Calculated properties

Q: What does r²SCAN give for an In atom (bonded to 5 O; to 6 O without the defect; 2.94 Å from the defect) at interstitial H (charge -1; as a hydroxyl; nearest metals Zn at 2.4 Å, In at 2.7 Å, In at 2.8 Å, Zn at 2.9 Å and In at 2.9 Å) in low-density a-InGaZnO4 (ρ = 4.75 g/cm³) (remark: such values missed their lab check, which had only other elements; a learned potential made the glass; metals trap two of the electrons, and in HSE06 such forms are almost never as stable as charge +1; includes a lasting rearrangement of the glass; the sign means little, as η is near 1)?
A: The ¹¹⁵In NQCC (C_Q) is -86 MHz and the EFG asymmetry parameter η is 0.96.